Within rev-vdW-DF2, the Cl adatom on CH₃-precovered, Si-terminated CoSi₂(111) (5.4 CH₃ per nm²) (1.12 nm² cell) (remark: the surface itself rearranges; the layer rearranges into a lower form than its reference) is found to have a net Bader charge on the adsorbate of -0.74 e, a work function change on adsorption of 0.26 eV and a highest harmonic wavenumber of the adsorbate of 285 cm-1. Within r²SCAN+rVV10, CO₂ on clean Ta(110) (coverage 0.81 per nm², intact) (remark: at best metastable, as a reacted form is lower in r2SCAN+rVV10) is found to have a net Bader charge on the adsorbate of -1.86 e and a work function change on adsorption of -0.02 eV.